Simulation summary

[rev-vdW-DF2] HCOO adsorbed on Ir(111) precovered with 3.9 CO per nm², 1.03 nm² cell (remark: this method missed its lab check on clean surfaces): reaction energy to form it from the gases H2O, CH4 and H2 = 1.24 eV, change in E_ads with respect to the pristine surface (positive = less strongly bound) = 0.13 eV